Simulation summary

compound	symmetry	system	method	remark	energy of substitution [eV]
Mg4Pd2GaAl	P-6m2, #187	substitutional Au on the Pd site (next to 3 Al and 8 Mg), 1 out of 8	SevenNet-0 (machine-learned potential)	-	0.36
Ga4Al3As7	Imm2, #44	substitutional Si on the As site (site 4 of 7), 1 out of 14	SOGGA	doubtful: it includes the strain energy of another functional's geometry	1.37
baddeleyite (ZrO2)	-	substitutional Cd on the Zr site, 1 out of 8	optB86b-vdW	doubtful: it includes the strain energy of another functional's geometry	11.05
TaMoSe2Te2	P3m1, #156	substitutional Sb on the Te site (site 1 of 4), 1 out of 12	r2SCAN+rVV10	doubtful: it includes the strain energy of another functional's geometry	1.22
CuIn	C2/m, #12	substitutional Pb on the In site (next to 6 Cu and 6 In), 1 out of 15	DFT-LDA	doubtful: it includes the strain energy of another functional's geometry	0.89
cubic TiAl3	-	substitutional Nb on the Ti site, 1 out of 8	optPBE-vdW	-	0.45
In3GaSe2S2	P3m1, #156	substitutional Al on the In site (site 4 of 6), 1 out of 18	r2SCAN+D3(BJ)-ATM	-	-0.64
Ca5In	P4/mmm, #123	substitutional Ag on the In site, 1 out of 4	r²SCAN	-	0.68